Simulation summary

Al7Ni3CoRh3 in No. 1
functional: r2SCAN+rVV10
near-Fermi-level density of states (DOS, window half-width ≈ 0.4 eV): 0.483 states/eV per atom

Sn4CoSc in No. 69, V_Sn^{0} center (site 1 of 2), simulation box of 24 atoms
functional: HSE06
near-Fermi-level density of states (DOS, window half-width ≈ 0.4 eV): 0.397 states/eV per atom